First-principles data

reaction Sc(MeCp)* + H* → Sc* + MeCpH* on Al/Sc-terminated Al3Sc(111), MeCpH: 1-methylcyclopentadiene; harmonic transition-state theory on optB88-vdW//rev-vdW-DF2 (remark: the same calculation in rev-vdW-DF2 missed its lab check on barriers; only an estimate, as no saddle converged); base-10 logarithm of the per-site forward rate constant in s⁻¹ at 200 °C and unit coverages -17.6; base-10 logarithm of the per-site forward rate constant in s⁻¹ at 300 °C and unit coverages -12.5; base-10 logarithm of the per-site forward rate constant in s⁻¹ at 400 °C and unit coverages -8.9; log10 of the reverse rate constant in s⁻¹ at 300 °C, per site at unit coverages 7.9
beta-Ga$_{2}$O$_{3}$ (space group C2/m, monoclinic), carbon-for-oxygen substitution (CO), 4i Wyckoff site, 3 Ga neighbours, mean distance 1.87 Å, chemical potentials set to the elemental phases; r2SCAN with HSE06 band edges (remark: not checked against measurements); defect formation energy E^f for a mid-gap Fermi level 6.87 eV; thermodynamically stable charge state at E$_{F}$ = E$_{VBM}$ + E$_{g}$/2 0.00 e
rutile TiO2 with 1 Zr for Ti in 8 formula units, (101) film clamped to the lattice of MoO2, space group P1, the ideal rutile cell's axes; PBEsol (remark: the same calculation in PBEsol on the r2SCAN+rVV10 structure missed its lab check; for one orientation of the dopants); ion-clamped dielectric constant in the a direction 6.11; high-frequency dielectric constant along b 6.36; cc component of the high-frequency dielectric tensor ε$_{∞}$ 7.90
amorphous Al2O3 with 7.2 OH per nm², reaction Ru(cymene)(chd) → Ru(cymene)* + chd (Ru(cymene)(chd) = (1,3-cyclohexadiene)(p-cymene)ruthenium), 1.11 nm² cell, gas at 10 Pa; transition-state theory on r2SCAN+rVV10 (remark: this method missed its lab check on sticking probabilities; a lower path may exist; crowded by its periodic images; includes a surface proton's move; one patch of a glass that a learned potential made; the products lie above the transition state; the saddle may be that of another motion; the slab has a lower form; with estimated vibrations); log10 of the forward prefactor in s⁻¹ at 250 °C, with the adsorbed state as the initial state 11.5; log10[k(250 °C)/s⁻¹] for the adsorbed precursor state reacting -2.4